First-principles data

crystal & space group & theory & result \\
\hline
MnLuRbSe$_3$ & Cmcm, no. 63 & r²SCAN+rVV10 & electron effective mass m$_n$* (density of states) 6.2 mₑ; conduction-band effective DOS at 300 K 3.9e+20 cm⁻³; ΔE to next CB (same spin) 0.01 eV; m$_h$* 2.5 mₑ; m$_h$* (DOS) 5.0 mₑ; VB effective density of states at 300 K 2.8e+20 cm⁻³ \\
Cs3RbH4 & I4/mmm & r²SCAN+rVV10 & average electron effective mass 0.52 mₑ \\
AgRhSr$_3$ & P2$_1$/c, no. 14 & r2SCAN & calculated band-gap energy 0.00 eV \\
AuV$_3$N & Imma, no. 74 & r2SCAN & magnetic moment 0.00 μ_B/atom \\
half-Heusler PdScSb & - & r2SCAN & average Bader volume of Sc 11.7 Å^3; average Bader volume of Pd 22.8 Å^3; average Bader volume of Sb 29.3 Å^3 \\
ZnNiNb & P-62m, no. 189 & r2SCAN & atomic volume 13.7 Å³/atom \\
ErNa$_3$Br$_6$ & C2, no. 5 & r²SCAN+rVV10 & electron effective mass m$_n$* (density of states) 3.1 mₑ; conduction-band effective DOS at 300 K 1.4e+20 cm⁻³; energy offset of the second conduction band from the first 0.08 eV; m$_h$* 2.5 mₑ; m$_h$* (DOS) 4.2 mₑ; VB effective density of states at 300 K 2.2e+20 cm⁻³ \\
InFeV$_6$ & Pm-3, no. 200 & r2SCAN & Im ε$_{inter}$ at ħω = 0.5 eV 111; Im ε$_{inter}$ at ħω = 0.75 eV 77; Im ε$_{inter}$ at ħω = 1 eV 74; Im ε$_{inter}$ at ħω = 1.25 eV 50; Im ε$_{inter}$ at ħω = 1.5 eV 44; Im ε$_{inter}$ at ħω = 2 eV 26 \\